Simulation summary

SrAc2S2H4 (I4/mmm) was studied in HSE, where its calculated E$_g$ equals 2.2 eV.
Within GGA-PBEsol, titanium orthosilicate (TiSiO$_4$) (Cmmm) is found to have a CBM effective mass of 0.82 mₑ.
ordered Mg$_{0.5}$Hg$_{0.5}$S (Pmc2$_1$) was studied in PBEsol+D3(BJ) (remark: doubtful: it includes the strain energy of another functional's geometry), where its E − E(R$\bar{3}$m) equals -46.33 meV per atom.
Within revTPSS, the Hf-Co compound HfCo$_5$ (Cmmm) (remark: doubtful: it includes the strain energy of another functional's geometry) is found to have an E$_{form}$ of -0.1 eV/atom.
Within r²SCAN, the Hf-Mn-Cu-Rh compound HfMnCuRh (F$\bar{4}$3m) (in the HfMnIrRh lattice) is found to have a calculated E$_g$ of 0.0 eV.
Ag2Pd2AuSn (P1) was studied in PET-OMat-S (machine-learned potential), where its modulus of rigidity (Hill average) equals 25.73 GPa, its Hill-averaged Young's modulus equals 71.73 GPa, its frequency of the highest optical mode at Γ in the computed cell equals 164.7 cm⁻¹, its Ag$_4$AuSn–Pd$_4$AuSn mixing energy (C2 endmembers as reference) equals -21.85 meV per atom, its Poisson's ratio (Voigt–Reuss–Hill average) equals 0.394 and its longitudinal wave velocity of the polycrystalline aggregate equals 3.537 km/s.
Within r²SCAN, SiSSe (I212121) is found to have an E$_{form}$ of -0.6 eV/atom.
Within r²SCAN, ordered GaAs$_{0.5}$Sb$_{0.5}$ (Cm) (ε_[100] = -1.5%, uniaxial) is found to have a lowest zone-center optical phonon frequency (negative if imaginary) of 48.64 cm⁻¹.